Computed values

According to r²SCAN+rVV10, SbPbF7 in P-1 has a mean electron effective mass of 1.08 electron masses. According to HSE06+D3, CH6BF4N3 in R3m (under 6 GPa) has a mean electron effective mass of 1.84 electron masses. According to HSE06, La3TiO4Cl5 in Pnma has a mean electron effective mass of 2.05 electron masses. According to vdW-DF3-opt1, C4Cl6 in C2/m (under 6 GPa) (remark: doubtful) has a mean electron effective mass of 0.97 electron masses. At the r²SCAN level, SnPtS3Se in Pm shows a mean electron effective mass of 0.55 electron masses. According to PBEsol+D3(BJ), dibarium trisilicate in P21 (biaxial ε∥ = -0.75%, (001) plane) has a mean electron effective mass of 0.44 electron masses. At the PBEsol level, Pb2B2SiO7 in P-421m shows a mean electron effective mass of 1.07 electron masses. According to AM05, davemaoite (calcium metasilicate) in Pm-3m (under 3 GPa) has a mean electron effective mass of 0.40 electron masses. According to LDA, CO2 in Cmce (at 2 GPa) has a mean electron effective mass of 1.21 electron masses. At the HSE12s level, NaCuHgSiS4 in I-4 shows a mean electron effective mass of 0.24 electron masses. According to HISS, Li4IrO4 in I4/m (remark: not the ground state; doubtful) has a mean electron effective mass of 3.69 electron masses. At the GLLB-SC level, Te2SeSO8 in Cm (+1% uniaxial strain along [010]) shows a mean electron effective mass of 0.61 electron masses. According to TASK, C12H24N2Se2 in P-1 has a mean electron effective mass of 3.39 electron masses. According to PBEsol, ordered RbSr0.5Ca0.5As0.5P0.5 in Pm (uniaxially strained by +3% along [100], zero transverse strain) has a mean electron effective mass of 0.23 electron masses. According to PBEsol, Cd2Mg4S5Se in P3m1 has a mean electron effective mass of 0.21 electron masses. According to LDA, ordered Cd0.2Hg0.2Zn0.6Te in R3m has a mean electron effective mass of 0.04 electron masses. At the TASK level, HfSnO4 in Pm (remark: doubtful: the cells may differ in a second way, such as a distortion that only some of them made, so their differences needn't come from the stated change) shows a mean electron effective mass of 0.37 electron masses. At the r²SCAN level, ScAgSn2Se4 in P1 shows a mean electron effective mass of 0.75 electron masses. According to PBEsol, lithium gallium selenide in P-4m2 has a mean electron effective mass of 0.16 electron masses. At the r²SCAN level, wurtzite gallium arsenide (under biaxial strain of +3% in the (11-20) plane, other dimensions fixed) shows a mean electron effective mass of 0.03 electron masses. When unstrained GaAs (phase not stated) is measured, the electron mass is 0.067 m_e (zone centre). At the SCAN level, half-Heusler TiNiGe in F-43m (+2.4% uniaxial strain along [111], other dimensions held) shows a mean electron effective mass of 0.88 electron masses. According to rev-vdW-DF2, antimony pentachloride in P63/mmc has a mean electron effective mass of 0.41 electron masses. According to SCAN, wakefieldite (yttrium orthovanadate) (under biaxial strain of +2% in the (100) plane, other dimensions fixed) has a mean electron effective mass of 1.18 electron masses. At the HSE06+D3 level, chlorine in Cmce shows a mean electron effective mass of 4.20 electron masses.